bare α-Al2O3(0001), surface Al atom (bonded to 3 O, and to C and Zn of the adsorbate; 0.3 Å above the adsorbate-free surface's top heavy atom) beside intact adsorbed ZnEt2, coverage 0.73 per nm²; HSE06 ΔSCF on r2SCAN+rVV10 geometries (remark: its lab check passed, but had no case like this; its calibration, in a metal, may not carry over; at best metastable, as a reacted form is lower); Al 2p3/2 XPS peak position on a binding-energy scale zeroed at the adsorbate-free surface's vacuum level and calibrated with one measured line 78.77 eV